r2SCAN+rVV10 run on α-cristobalite SiO2(101) with 4.9 single silanols per nm², band of the bend of OH bonded to Si (mixed with the motion of the slab's own bonds; Si-O stretch of OH bonded to Si; 8 modes per cell), 1.6 nm² cell (remark: such values missed their lab check in r2SCAN+rVV10) finished: harmonic wavenumber (intensity-weighted mean) = 952 cm-1
DFT-PBEsol run on β-Si3N4(0001) with 6.0 NH2/nm² and 6.0 NH/nm², band of the rock of CH3 bonded to C (the lower in wavenumber of 2 such; 2 modes per cell) at the reacting site after the step N-H* + Hf(MeCp)2Me(OMe) → N-Hf(MeCp)2(OMe)* + CH4, 1.5 nm² cell (remark: such values missed their lab check in r2SCAN+rVV10; the product may have lower forms) finished: harmonic wavenumber (intensity-weighted mean) = 949 cm-1
r2SCAN+rVV10 run on H-passivated Si(100)-2×1 surface made up of H–Si–Si–H dimers, band of the bend of CH bonded to two C and Hf (mixed with the C-C stretch of CH bonded to two C and Hf; the 4th highest in wavenumber of 6 such; 2 modes per cell) at the reacting site after the step Si-H* + HfCp(NMe2)3 → Si-Hf(C5H5)(NMe2)2* + HNMe2, 1.2 nm² cell (remark: the product may have lower forms) finished: harmonic wavenumber (intensity-weighted mean) = 1032 cm-1, harmonic wavenumber with D in place of H = 783 cm-1
DFT-PBEsol run on H/Si0.5Ge0.5(100)-(2×1) with two H per dimer (one on each atom), band of the bend of SiH bonded to two Ge and Si (mixed with the bend of SiH bonded to three Ge; 5 modes per cell), 1.2 nm² cell (remark: one random arrangement of the alloy) finished: harmonic wavenumber (intensity-weighted mean) = 582 cm-1
RPBE at r2SCAN's lattice run on monoclinic hafnium(IV) oxide, H_i–Al_Hf, charge 0, C1 symmetry, local vibrational mode: the 2nd highest of 2, a bend or wag of H across its bond to O finished: harmonic wavenumber = 998 cm-1
HSE06 at r2SCAN's lattice run on α-gallium mononitride, H_i–F_i, charge 0, Cs symmetry, local vibrational mode: the 3rd highest of 8, a bend or wag of H across its bond to N (remark: may lie within the host's longitudinal optical band) finished: harmonic wavenumber = 797 cm-1
HSE06 at r2SCAN's lattice run on monoclinic zirconium(IV) oxide (P21/c, no. 14), H_i–C_O, charge -1, at a 4-fold site of O, C1 symmetry, local vibrational mode: the highest of 2, mainly a stretch of C-H (remark: the structure may be metastable in r2SCAN) finished: harmonic wavenumber = 2993 cm-1
rev-vdW-DF2 run on AlN(0001) slab with its topmost Al atoms present as 75% Al–OH and 25% Al–H2O, band of the O-H stretch of hydrogen-bonded OH2 bonded to Al (the 3rd highest in wavenumber of 6 such; one mode per cell), 1.0 nm² cell (remark: the slab has an unscreened polarization field) finished: harmonic wavenumber = 2825 cm-1
PBEsol at r2SCAN's lattice run on InGaZnO4 (P2/m), interstitial N, Ga and Zn ordered in rows, charge +2, C1 symmetry, local vibrational mode: the 2nd highest of 3 found about its light atoms, an asymmetric O-N-O stretch (remark: its lab check passed, but had no case like this; further local modes may be missing) finished: harmonic wavenumber = 989 cm-1
DFT (r2SCAN) run on 4H-carborundum (P63mc, no. 186), O_i–C_Si, 4H polytype, charge 0, C1 symmetry, local vibrational mode: the 5th highest of 6, in a phonon gap (remark: its lab check passed, but had no case like this) finished: harmonic wavenumber = 666 cm-1, harmonic wavenumber (¹⁸O in place of ¹⁶O at the defect's O) = 665 cm-1, harmonic wavenumber (¹³C in place of ¹²C at the defect's C) = 662 cm-1
hybrid DFT (HSE06) run on 2H-MoS2 (P63/mmc), N on S's site next to Nb on Mo's site, 2H polytype, at the measured lattice, charge 0, Cs symmetry, local vibrational mode: the 3rd highest of 4 finished: harmonic wavenumber = 546 cm-1
HSE06 at r2SCAN's lattice run on alpha-Al2O3 (R-3c), C on Al's site next to interstitial H, charge 0, C3 symmetry, local vibrational mode: the 2nd highest of 4, a bend or wag of H across its bond to C, 2-fold degenerate finished: harmonic wavenumber = 1429 cm-1
DFT (r2SCAN) run on diamond-cubic germanium, P_Ge–Ga_Ge, at the measured lattice, charge 0, C3v symmetry, local vibrational mode: the highest of 2, 2-fold degenerate finished: harmonic wavenumber = 339 cm-1, harmonic wavenumber (64-site cell, one k-point) = 342 cm-1
HSE06 at r2SCAN's lattice run on bixbyite diindium trioxide, H_i–Ga_In, charge +1, C1 symmetry, local vibrational mode: the 2nd highest of 4, a bend or wag of H across its bond to O finished: harmonic wavenumber = 1024 cm-1
RPBE at r2SCAN's lattice run on CuAu-I ordered InGaAs2, H_i–Vac_As, In and Ga in alternate (001) planes (the real alloy is mostly random), charge 0, Cs symmetry, local vibrational mode: the 3rd highest of 3, a bend or wag of H across its bond to Ga (remark: the structure may be metastable in r2SCAN) finished: harmonic wavenumber (64-site cell, one k-point) = 491 cm-1
ωB97X-D3(BJ) run on gaseous ZrBr2⁺, doublet, cation of: zirconium dibromide finished: harmonic wavenumber (mode 1 of 3 in ascending order) = 66 cm-1, harmonic wavenumber (mode 2 of 3 in ascending order) = 328 cm-1, harmonic wavenumber (mode 3 of 3 in ascending order) = 364 cm-1